DFT results

With r2SCAN+rVV10, we obtain for one O2 molecule on free-standing graphene with a six-atom hole (one ring) (dissociated and chemisorbed) (remark: one such state, which may not be the lowest) a net spin moment of 0.00 μ_B, a largest antiparallel atomic moment, magnitude in the PAW sphere of 0.56 μ_B and a largest local magnetic moment (magnitude, within the PAW sphere) of 0.56 μ_B. Calculations on a Si dangling bond (backed by three C) with added NH2 near the interface of nitrided SiO2 on the polar faces of 4H-SiC (0.7 Å into the 4H-SiC from interface 1, the Si face, (0001), of 4H-SiC against nitrided SiO2) with HSE06 hybrid DFT (remark: one site in one model; the passivant also bonds to other atoms; its rebonding leaves an atom further out short of a bond; its depth differs with its charge) yield a total spin magnetic moment (q = +1) of 1 μ_B and a max. Hirshfeld spin per atom (Si, q = +1) of 0.38 μ_B. Calculations on an O vacancy with added NH near the interface of SiO2 on Si(001) (model 2) (1.4 Å into the amorphous SiO2 from interface 1) with HSE06 hybrid DFT (remark: one site in one model) yield a total spin magnetic moment (q = 0) of 0.00 μ_B.